formula & symmetry & theory & result \\
\hline
MgAu3 & P63/mmc & DFT-r2SCAN & root-mean-square Fermi velocity 11.51 10⁵ m/s; plasma frequency along a 6.90 eV; plasma frequency along b 6.90 eV; plasma frequency along c 8.10 eV \\
Al5As3Se3 & Pmm2 & PBEsol, with HSE06's band energies & momentum relaxation time of holes 5 fs; hole mobility from full matrix elements, along the best axis 22 cm²/(V s); size of the Seebeck coefficient with 10¹⁸ holes per cm³, by that model 530 μV/K; holes' density-of-states mass on HSE06's bands 2.31 mₑ; weighted electron mobility, the mobility times the density-of-states mass to the power 3/2 84 cm²/(V s); weighted hole mobility, the mobility times the density-of-states mass to the power 3/2 31 cm²/(V s) \\